{"compound": "SbBr3 (antimony tribromide)", "space_group": "P63", "method": "HSE06", "calculated min. direct gap [eV]": 3.064}
{"compound": "Zr2MoRu3Si3", "space_group": "Amm2", "system": "+1% uniaxial strain along [100]", "method": "r2SCAN", "DOS within ~0.2 eV of EF [states/eV per atom]": 0.541, "energy difference ΔE with respect to the unstrained lattice [meV per atom]": 0.665, "axial stress under uniaxial loading (tensile positive) [GPa]": 1.342}